In the lab, ZrN (Fm-3m) shows a work function of 3.9 eV. r2SCAN+SOC gives the (001) surface of rock-salt ZrN [Fm-3m] (9.1 Å film) a work function φ of 1.98 eV. HSE06 gives a neutral C interstitial in Y2Sc2Ge2N [I4/mmm] (35-atom cell) an average DOS within approximately ±0.4 eV of the Fermi level of 0.381 states/eV per atom. HSE03 gives HfGeN2O (010) [Cc] (film 9.3 angstroms in thickness) (remark: doubtful: the cells may differ in a second way, such as a distortion that only some of them made, so their differences needn't come from the stated change) a calculated lowest direct band-gap energy E_dir of 2.452 eV. PBEsol predicts that B2PSb (11-20) [R3m] (film 5.2 angstroms in thickness) has a specific surface energy of 1.34 J/m^2. r2SCAN predicts that TaWMo2P4 [P3m1] has a unit cell dimension a of 3.254 Å, a unit cell dimension c of 12.88 Å, a density ρ of 9.575 g/cm3, a mean nearest-neighbor separation of 2.464 Å and a min. internuclear distance of 2.452 Å. r2SCAN gives CaMg2Au2 [P4/mmm] a unit cell dimension a of 4.208 Å and a unit cell dimension c of 6.302 Å. r2SCAN predicts that substitutional silicon on the arsenic site (Si_As) (next to 2 Al and 2 In) in In2AlAs3 [C222_1] (1 out of 12) has a unit cell dimension a of 5.938 Å, a b of 17.91 Å, a unit cell dimension c of 5.965 Å, an average distance from the impurity site to the 4 nearest atoms of 2.518 Å and a per-atom volume change ΔV/V0 of 0.070 %. r2SCAN+SOC predicts that Sc3Pd2Cu (10-10) [P-3m1] (film 8.0 angstroms in thickness) has an average DOS within approximately ±0.2 eV of the Fermi level of 0.729 states/eV per atom. HSE06 gives substitutional bromine on the sulfur site (Br_S) in Np4SO3 [Pm-3m] (1 out of 4) a net spin magnetic moment per cell of 67.38 μ_B and a highest spin magnetic moment among all atomic sites of 3.406 μ_B. r2SCAN gives substitutional silicon on the carbon site (Si_C) (site 3 of 3) in TaNb5C6 [P-3m1] (1 out of 24) a ΔE_sub of 3.26 eV. MACE-MPA-0 (machine-learned potential) predicts that SrTiSn2O6 [P4mm] has a cell volume per atom of 13.7 A^3/atom. HSE06 gives a neutral tellurium-on-selenium antisite (Te_Se) in Zn4SeTe3 [P3m1] (32-atom supercell, elemental reference states) (remark: doubtful: it includes the strain energy of another functional's geometry) an energy of formation of 0.43 eV. PBEsol gives Pd3Au3Ag3In5Sn [R3] (remark: doubtful: the cell and its end members may not have kept one structure) an alloy formation enthalpy from the P3m1 parent compounds PdAuAgSn2 and PdAuAgIn2 of -9.930 meV per atom. r2SCAN+rVV10 gives CoCu [R-3m] an average DOS within approximately ±0.2 eV of the Fermi level of 0.462 states/eV per atom, a Fermi-surface average of vF of 5.812 10⁵ m/s, a spin polarization near the Fermi level of -42.44 % and a highest spin magnetic moment among all atomic sites of 1.868 μ_B. HSE06 predicts that the neutral carbon vacancy (V_C) (site 3 of 5) in NbW3MoC5 [P3m1] (40-atom supercell) has an average DOS within approximately ±0.4 eV of the Fermi level of 0.223 states/eV per atom. r2SCAN gives the neutral arsenic vacancy (V_As) in SnAs [I4mm] (32-atom supercell) a mean outward NN displacement Δr around the defect of -0.132 Å and a largest displacement of a host atom of 0.672 Å. HSE12s gives a slab model of the (110) surface of Mn2CoZn (approximately 8 Å thick, with Ge on the outermost Zn sites) an average DOS within approximately ±0.2 eV of the Fermi level of 0.163 states/eV per atom, a spin polarization near the Fermi level of 33.73 % and a highest spin magnetic moment among all atomic sites of 4.209 μ_B. r2SCAN+rVV10 predicts that La2AuCu [Pmn2_1] has an average DOS within approximately ±0.2 eV of the Fermi level of 0.644 states/eV per atom. AM05 predicts that the neutral germanium vacancy (V_Ge) (site 3 of 3) in SiGe [C2] (30-atom supercell, Ge-rich conditions) (remark: doubtful: it includes the strain energy of another functional's geometry) has an energy of formation of 3.05 eV. rev-vdW-DF2 predicts that RhCu4Zn5 (110) [P4/mmm] (film 4.2 angstroms in thickness) has a work function φ of 4.78 eV. r2SCAN gives a neutral tantalum-on-hafnium antisite (Ta_Hf) (site 1 of 2) in Hf2Ta3Mo3C8 [P1] (32-atom supercell, elemental reference states) an energy of formation of 0.74 eV. HSE06 predicts that the (100) surface of Ir8Rh2Co [C2/m] (13.2 Å film) has a calculated band gap Eg of 0.00 eV. HSE06 gives a neutral nitrogen-on-aluminum antisite (N_Al) (site 1 of 4) in GaAl4N5 [Cm] (50-atom supercell) a calculated largest energy gap near the Fermi level of 1.622 eV, a calculated gap between the highest occupied and lowest unoccupied levels of 1.622 eV, a net spin magnetic moment per cell of 2 μ_B and a highest spin magnetic moment among all atomic sites of 0.691 μ_B. r2SCAN gives substitutional phosphorus on the sulfur site (P_S) in MgHgZn2S4 [I-42m] (1 out of 16) a unit cell dimension a of 5.511 Å, a unit cell dimension c of 11.49 Å, an average distance from the impurity site to the 4 nearest atoms of 2.407 Å and a per-atom volume change ΔV/V0 of 0.133 %.